Crystal	Space group	Case	Functional	Computed energy band gap [eV]
Ti2CN	P-3m1	P-3m1 ordering, 33% unlike pairs	DFT-LDA	0.00
Pt3Fe2Ni2	Imm2	at 15 GPa	HSE	0.00